At the binary-encounter-Bethe (BEB) theory on G0W0 levels//ωB97X-D3(BJ) level, gaseous Bi(SiH3)2 (name: bis(silyl)bismuth) (remark: not checked against measurements) shows a total EI cross section (70 eV) of 14.9 Å², a total EI cross section (100 eV) of 13.5 Å², a total EI cross section (200 eV) of 9.60 Å², a total EI cross section (500 eV) of 5.19 Å² and a total EI cross section (1000 eV) of 3.04 Å².
According to RPBE//r2SCAN+rVV10, the reaction HI(g) → I(surface) + 1/2 H2(g) on W(110) surface carrying 10.6 adsorbed iodine atoms per nm², with no termination before adsorption (cell area 0.85 nm²) (remark: r2SCAN+rVV10 missed its lab check; a rebuilt layer, which a real surface needn't reach) has a mean reaction energy between zero coverage and this coverage of -0.68 eV.